Calculated properties

compound & symmetry & system & method & remark & result & lab value \\
\hline
rutile niobium dioxide & P4$_2$/mnm, No. 136 & - & PBEsol & - & DOS within ~0.2 eV of E$_F$ 0.497 states/eV per atom; polycrystalline shear modulus in the Voigt-Reuss-Hill approximation 99.94 GPa; E$_{Hill}$ 265.1 GPa; elastic tensor component C$_{11}$ 339.2 GPa; elastic tensor component C$_{12}$ 257.7 GPa; elastic tensor component C$_{13}$ 182.0 GPa & NbO2 (tetragonal, I41/a): shear modulus 97.7 GPa (298 K, Hill average from single-crystal constants, ultrasonic pulse) \\
Co$_3$Pd$_2$Ge$_2$Si$_3$ & Cmmm, No. 65 & at a pressure of 4 GPa & PBEsol & - & DOS within ~0.2 eV of E$_F$ 0.522 states/eV per atom & - \\
WMoN & P2/m, No. 10 & - & PBE & - & DOS within ~0.2 eV of E$_F$ 0.568 states/eV per atom & - \\
TiWO$_5$ & Amm2, No. 38 & - & PBE & doubtful & DOS within ~0.2 eV of E$_F$ 0.081 states/eV per atom & - \\
PtNiCu6 & P4/mmm & +4.5% biaxial strain in the (001) plane, other dimensions held & PBEsol & - & DOS within ~0.2 eV of E$_F$ 0.503 states/eV per atom; E$_{strain}$ 50.70 meV atom⁻¹; ⟨σ$_∥$⟩ (tension positive) 13.82 GPa & - \\
MgAl & R$\bar{3}$m, No. 166 & uniaxially strained by +1% along [1$\bar{1}$00] & PBE & - & DOS within ~0.2 eV of E$_F$ 0.382 states/eV per atom; average band velocity magnitude at E$_F$ 12.79 10⁵ m/s; E$_{strain}$ 0.441 meV atom⁻¹; uniaxial stress (tension positive) 0.729 GPa & - \\
LiPbP & P4$_2$/mmc, No. 131 & - & PBE & - & DOS within ~0.2 eV of E$_F$ 0.196 states/eV per atom; polycrystalline shear modulus in the Voigt-Reuss-Hill approximation 9.46 GPa; E$_{Hill}$ 26.09 GPa; elastic tensor component C$_{11}$ 67.26 GPa; elastic tensor component C$_{12}$ 21.68 GPa; elastic tensor component C$_{13}$ 24.38 GPa & - \\
AuAl & Pnma, No. 62 & in the unit cell of AuGa & PBE & - & DOS within ~0.2 eV of E$_F$ 0.212 states/eV per atom & - \\
WMo$_2$ & Fmmm, No. 69 & - & vdW-DF-cx & - & DOS within ~0.2 eV of E$_F$ 0.579 states/eV per atom; average band velocity magnitude at E$_F$ 7.309 10⁵ m/s & - \\
Ni$_3$Pd$_3$Sn$_2$ & Pm, No. 6 & in the unit cell of Ni$_3$Cu$_3$Sn$_2$ & PBE & - & DOS within ~0.2 eV of E$_F$ 0.486 states/eV per atom & - \\
HfTi$_3$Si$_2$Ge$_2$ & Pm, No. 6 & uniaxially strained by +1% along [100] & LDA & - & DOS within ~0.2 eV of E$_F$ 0.294 states/eV per atom & - \\
Hf$_2$CrN$_3$ & P$\bar{3}$m1, No. 164 & ε$_{biax}$ = +1.5% in the (0001) plane & PBE+rVV10L & - & DOS within ~0.2 eV of E$_F$ 0.336 states/eV per atom; spin polarization P close to the Fermi level -13.79 %; maximum site-projected spin moment 1.878 Bohr magnetons; E$_{strain}$ 6.588 meV atom⁻¹; ⟨σ$_∥$⟩ (tension positive) 6.779 GPa & - \\
VSn$_2$S$_6$ & - & 2D sheet, biaxial in-plane strain ε = +1% & PBEsol & doubtful & DOS within ~0.2 eV of E$_F$ 0.427 states/eV per atom; E$_{strain}$ 1.978 meV atom⁻¹; average in-plane stress (tensile positive) 0.853 N/m & - \\
erbium metal & Fm$\bar{3}$m, No. 225 & - & LAK & - & DOS within ~0.2 eV of E$_F$ 8.168 states/eV per atom; spin polarization P close to the Fermi level -81.49 %; maximum site-projected spin moment 2.777 Bohr magnetons & Er (phase not stated): ordered moment 9 μB (for Er, 4.2 K, neutron diffraction) \\
rocksalt scandium antimonide & Fm$\bar{3}$m, No. 225 & - & SCAN & - & DOS within ~0.2 eV of E$_F$ 0.150 states/eV per atom; average band velocity magnitude at E$_F$ 6.747 10⁵ m/s & - \\
ZnSiSb2 & R3m & on the lattice of ZnSiBi2 & revPBE & - & DOS within ~0.2 eV of E$_F$ 0.250 states/eV per atom; average band velocity magnitude at E$_F$ 3.925 10⁵ m/s & - \\
A15 Nb$_3$Au & - & - & LDA & - & DOS within ~0.2 eV of E$_F$ 1.438 states/eV per atom & - \\
Ni$_5$Zn$_2$Al$_3$ & P4/mmm, No. 123 & +2% biaxial strain parallel to (100), zero out-of-plane strain & LDA & - & DOS within ~0.2 eV of E$_F$ 0.493 states/eV per atom & - \\
tetragonal dimolybdenum nitride & - & ε$_{biax}$ = +2.4% in the (001) plane & r²SCAN & - & DOS within ~0.2 eV of E$_F$ 0.639 states/eV per atom; E$_{strain}$ 20.11 meV atom⁻¹; ⟨σ$_∥$⟩ (tension positive) 10.99 GPa & - \\
Ni4Hg3Si3 & Pm & - & LDA & - & DOS within ~0.2 eV of E$_F$ 0.286 states/eV per atom & - \\
TaGe & F$\bar{4}$3m, No. 216 & - & PBE & - & DOS within ~0.2 eV of E$_F$ 0.829 states/eV per atom; average band velocity magnitude at E$_F$ 3.787 10⁵ m/s & - \\
SrCu$_2$Ga & R$\bar{3}$m, No. 166 & uniaxially strained by +1% along [0001] & r²SCAN & - & DOS within ~0.2 eV of E$_F$ 0.444 states/eV per atom; average band velocity magnitude at E$_F$ 6.635 10⁵ m/s; E$_{strain}$ 0.566 meV atom⁻¹; uniaxial stress (tension positive) 0.979 GPa & - \\
CoPt$_3$Ge$_2$Si$_2$ & Pm, No. 6 & - & PBEsol & - & DOS within ~0.2 eV of E$_F$ 0.314 states/eV per atom & - \\
Hf$_2$WMoN$_4$ & C2/m, No. 12 & - & r²SCAN & - & DOS within ~0.2 eV of E$_F$ 0.239 states/eV per atom & - \\
Y$_2$AuAgSb$_4$ & P$\bar{4}$m2, No. 115 & - & r²SCAN & - & DOS within ~0.2 eV of E$_F$ 0.230 states/eV per atom & - \\
Ta$_2$SiGe & Pmm2, No. 25 & uniaxially strained by +1% along [010] & PBE & - & DOS within ~0.2 eV of E$_F$ 0.361 states/eV per atom; average band velocity magnitude at E$_F$ 6.884 10⁵ m/s & - \\
Pd$_3$AuCu$_4$ & Pmm2, No. 25 & uniaxially strained by -1% along [001] & PBE & doubtful: the k-mesh, or the interpolation on it, may be too coarse & DOS within ~0.2 eV of E$_F$ 0.418 states/eV per atom & - \\
GaSbTe$_3$ & R3m, No. 160 & in the unit cell of InSbTe$_3$ & vdW-DF-C09 & - & DOS within ~0.2 eV of E$_F$ 0.327 states/eV per atom & - \\
TiSnTaS$_6$ & P3m1, No. 156 & ε$_{biax}$ = +1% in the (0001) plane & PBE+D3(BJ) & - & DOS within ~0.2 eV of E$_F$ 0.292 states/eV per atom; E$_{strain}$ 1.882 meV atom⁻¹; ⟨σ$_∥$⟩ (tension positive) 1.736 GPa & - \\
PtNi$_3$GeSi$_3$ & Pm, No. 6 & - & WC & - & DOS within ~0.2 eV of E$_F$ 0.300 states/eV per atom & - \\
CuSb$_2$GaTe$_5$ & P3m1, No. 156 & - & LDA & - & DOS within ~0.2 eV of E$_F$ 0.318 states/eV per atom & - \\
FeMn$_2$CGe & P4/mmm, No. 123 & in the unit cell of FeMn$_2$CSn & PBE & - & DOS within ~0.2 eV of E$_F$ 0.902 states/eV per atom; spin polarization P close to the Fermi level -9.30 %; maximum site-projected spin moment 1.440 Bohr magnetons & - \\